| formula | space group | theory | DOS within ~0.4 eV of E_F [states/eV per atom] | spin polarisation of the electronic states near the Fermi level [%] | maximum site-projected spin moment [μB] |
|---|---|---|---|---|---|
| orthorhombic Ba3 O9 Ru1 Sn1 Zr1 | Amm2 | TPSS | 0.180 | -65.52 | 1.371 |